First-principles data

Formula & Symmetry & System & Functional & Result \\
\hline
HgAl2S4 & P-42c, no. 112 & - & r²SCAN+rVV10 & shear modulus 21 GPa; Young's modulus 54 GPa \\
NiGe(OH)6 & P21, no. 4 & - & r²SCAN+U & volume 8.1 Å³/atom \\
Si2C3H6 & R-3c, no. 167 & - & HSE & calculated band gap 4.63 eV \\
Cs6Ag3BiTa2Te12 & C2/c & - & r²SCAN+rVV10 & net moment 0.00 μB/atom \\
CeThZr4N8 & Amm2, no. 38 & (100) face & r²SCAN & surface energy 1.34 J/m2 \\
TiSi2O6 & C2, no. 5 & - & r²SCAN & density 2.59 g/cm³; energy above competing phases 52 meV/atom; cohesive energy 6.50 eV/atom \\
Lu3HfV4O12 & P21/m, no. 11 & neutral missing oxygen atom (Va_{O}), O-rich growth conditions & r²SCAN & defect formation energy 5.92 eV \\
orthorhombic lanthanum gallium oxide & Pnma, no. 62 & zinc-on-gallium substitution (Zn_{Ga}) & r²SCAN, against HSE06's band edges & dopant acceptor level above the valence-band top 1.18 eV; defect's deepest level, from the nearer band edge 1.18 eV \\